According to r²SCAN, intermetallic MgRhCuSn (space group F-43m) (remark: metallic, and in good metals electrons carry most of the heat) has a Pugh ratio (K/G) of 3.34, a longitudinal sound velocity of 4.69 km s⁻¹, a transverse acoustic velocity of 2.17 km s⁻¹, a Debye-averaged speed of sound of 2.44 km s⁻¹, a T_Debye of 290 K and a minimum phonon thermal conductivity of 0.80 W/(m·K).

According to r²SCAN+rVV10, (H3O)UVO6 (space group P2_1/c) has a Pugh ratio (K/G) of 1.95, a longitudinal sound velocity of 3.97 km s⁻¹, a transverse acoustic velocity of 2.19 km s⁻¹, a Debye-averaged speed of sound of 2.44 km s⁻¹, a T_Debye of 323 K and a minimum phonon thermal conductivity of 0.92 W/(m·K).